Computed values

Within r2SCAN, Li$_3$TaO$_4$ (space group P2/c, No. 13) is found to have a cohesive energy E$_c$ including the spin-orbit interaction of 5.66 eV/atom.
hexagonal BaZrSe3 (space group P63/mmc) was studied in r2SCAN+rVV10 (remark: has imaginary modes), where its maximum imaginary frequency in the phonon spectrum (given as negative) equals -41 cm^-1.